Calculated properties

r2SCAN gives HfTiSi [P4/nmm] a formation energy from the elements of -0.8 eV per atom.